pristine m-ZrO₂(001), ordered monolayer of the carboxylic acid C11H5F17O2 (R-COOH → RCOO* + H*, R = 1H,1H,2H,2H-perfluorodecyl, H* on a surface anion) | rev-vdW-DF2 (remark: this kind of calculation missed its lab check; at one density or more, includes a rearrangement of the surface) | packing density with the lowest energy per molecule (out of 1.86, 2.48 and 3.73) 1.86 molecules/nm²
bare Al(111), ordered monolayer of the amine C6H7N (R-NH2 → RNH2*, R = phenyl) | rev-vdW-DF2 (remark: this kind of calculation missed its lab check; at one density or more, not every molecule is bonded to the surface) | packing density with the lowest energy per molecule (out of 3.63, 4.15 and 4.84) 4.15 molecules/nm²
clean Re(0001), ordered monolayer of the amine C18H39N (R-NH2 → RNH2*, R = octadecyl) | optB88-vdW on rev-vdW-DF2 geometries (remark: this kind of calculation missed its lab check) | packing density with the lowest energy per molecule (out of 3.81, 4.36 and 5.08) 3.81 molecules/nm²
bare MgO(100), ordered monolayer of the sulfonic acid C18H38O3S (R-SO3H → RSO3* + H*, R = octadecyl, H* on a surface anion) | r2SCAN+rVV10 on rev-vdW-DF2 geometries (remark: this kind of calculation missed its lab check) | packing density with the lowest energy per molecule (out of 3.25, 3.79 and 4.55) 4.55 molecules/nm²
clean Rh(111), ordered monolayer of the thiol C10H5F17S (R-SH → RS* + ½ H2, R = 1H,1H,2H,2H-perfluorodecyl) | rev-vdW-DF2 (remark: this kind of calculation missed its lab check) | packing density with the lowest energy per molecule (out of 2.3, 2.68 and 3.22) 2.68 molecules/nm²
clean TiC(100), ordered monolayer of the phosphonic acid C6H7O3P (R-PO(OH)2 → RPO3H* + ½ H2, R = phenyl) | optB88-vdW on rev-vdW-DF2 geometries (remark: this kind of calculation missed its lab check) | packing density with the lowest energy per molecule (out of 3.06, 3.57 and 4.29) 3.57 molecules/nm²
clean RuO₂(110), ordered monolayer of the carboxylic acid C19H38O2 (R-COOH → RCOO* + H*, R = octadecyl, H* on a surface anion) | optB88-vdW on rev-vdW-DF2 geometries (remark: this kind of calculation missed its lab check; r2SCAN+rVV10's magnetism here may be an artefact; at one density or more, not every molecule is bonded to the surface; at one density or more, protons moved, so the layer isn't quite the equation's product; at one density or more, without spin, though the layer may be magnetic) | packing density with the lowest energy per molecule (out of 2.55, 3.4 and 5.1) 2.55 molecules/nm²
clean rutile GeO₂(110) slab, ordered monolayer of the thiol C18H38S (R-SH → RS* + H*, R = octadecyl, H* on a surface anion) | r2SCAN+rVV10 on rev-vdW-DF2 geometries (remark: this kind of calculation missed its lab check; sensitive to the slab's thickness; at one density or more, not every molecule is bonded to the surface; at one density or more, protons moved, so the layer isn't quite the equation's product) | packing density with the lowest energy per molecule (out of 2.8, 3.74 and 4.2) 2.80 molecules/nm²
clean rutile TiO₂(110) slab, ordered monolayer of the amine C4H11N (R-NH2 → RNH2*, R = butyl) | rev-vdW-DF2 (remark: this kind of calculation missed its lab check; sensitive to the slab's thickness; at one density or more, not every molecule is bonded to the surface) | packing density with the lowest energy per molecule (out of 2.61, 3.49 and 5.23) 2.61 molecules/nm²
bare Au(111), ordered monolayer of the phosphonic acid C18H39O3P (R-PO(OH)2 → RPO3* + H2, R = octadecyl) | rev-vdW-DF2 (remark: this kind of calculation missed its lab check; without the herringbone reconstruction) | packing density with the lowest energy per molecule (out of 3.43, 3.92 and 4.58) 3.92 molecules/nm²
clean Co(0001), ordered monolayer of the phosphonic acid C10H6F17O3P (R-PO(OH)2 → RPO3* + H2, R = 1H,1H,2H,2H-perfluorodecyl) | BEEF-vdW on rev-vdW-DF2 geometries (remark: this kind of calculation missed its lab check) | packing density with the lowest energy per molecule (out of 2.72, 3.17 and 3.81) 2.72 molecules/nm²
H–Ge(111) (one H on each surface Ge), ordered monolayer of the alkene C12H7F17 (Ge-H* + R-CH=CH2 → Ge-CH2CH2R*, R = 1H,1H,2H,2H-perfluorodecyl) | optB88-vdW on rev-vdW-DF2 geometries (remark: this kind of calculation missed its lab check) | packing density with the lowest energy per molecule (out of 2.41, 2.89 and 3.61) 3.61 molecules/nm²